Computed values

crystal	symmetry	functional	remark	hole effective mass (harmonic mean over directions) [m_e]
SrPbZrTiO6	I-4	PBEsol	doubtful	1.248
hexagonal BN	P6̄m2	LDA	doubtful	0.886